{"compound": "diamond cubic elemental silicon", "space_group": "Fd-3m, no. 227", "system": "vacancy next to a substitutional C dopant, charge +1, spin 1/2, about C3v symmetry, nucleus: Si with 4 Si at 2.35 to 2.41 Å, 3.75 Å from the atom with the most spin, mean of 6 alike", "method": "r²SCAN on HSE06 geometries", "remark": "sensitive to the k-mesh; the isotropic part lacks core polarization", "isotropic HFCC of ²⁹Si [MHz]": -7.76, "²⁹Si anisotropic HFCC A_aniso (A∥ = A_iso + 2A_aniso) [MHz]": -1.52}